Computed values

DFT (r2SCAN) run on ZnSiSb2 in Pna21 finished: ΔH_f = -0.01 eV/atom
hybrid DFT (HSE06) run on Cu₂Ba₂Te₂Se in C2/m, No. 12 finished: ΔH_f = -1.28 eV/atom